DFT results

1. Ru (P63/mmc), jump of one solute Si atom into a neighboring Ru vacancy, 2.7 Å jump with fractional vector 1, 1, 0: RPBE + a wind-force scattering model (remark: the same calculation in r2SCAN missed its lab check; its sign is often wrong in transition metals) K (= Z*w·ρ, j ∥ jump direction, negative along the electron flow) 99 μΩ-cm
2. La₂O₃ glass, reaction La-O + HF → La-F + H-O of one molecule with one La-O bond, one representative scissile bond (2.46 Å), attacked La centre bound to 7 O, leaving-group O bound to 4 La at 104°, 106° and 135° to the scissile bond: rev-vdW-DF2 on r2SCAN+rVV10 geometries (remark: the same calculation in r2SCAN+rVV10 missed its lab check on reaction energies; a learned potential made the glass; other bonds change too; the search is unsure in glasses with a metal; the molecule falls apart with no barrier) overall reaction energy from the free gas molecule and guest-free glass to the product (negative if downhill) -1.40 eV
3. Ga₂O₃ in the amorphous phase, Ga atom (bonded to 4 O; 3.26 Å from the defect) at interstitial H (charge +1; as a hydroxyl; nearest metals Ga at 2.4 Å, Ga at 2.5 Å, Ga at 2.8 Å, Ga at 3.3 Å and Ga at 3.3 Å): DFT (r2SCAN) (remark: not checked against measurements; a learned potential made the glass; includes a lasting rearrangement of the glass; without the cell's charged background, about 0.2 eV higher per unit of positive charge; with the core hole its sign may differ) initial-state contribution to the Ga 1s binding energy shift from the average over Ga atoms in the defect-free film 0.09 eV, ΔEB(Ga 1s, initial state) with respect to the same site in the defect-free cell 0.04 eV
4. hydroxylated m-HfO₂(1̄11) with 2.3 terminal and 2.3 bridging OH groups per nm², band of the Hf-O stretch of OH bonded to Hf and Zn (mixed with the skeletal bend at Zn bonded to C and two O; one mode per cell) at the reacting site after the step O-H* + ZnEt2 → O-ZnEt* + C2H6, slab model with a cell area of 1.3 nm²: DFT (PBEsol) (remark: the product may have lower forms) avg. bond length (stretching bonds) 2.084 Å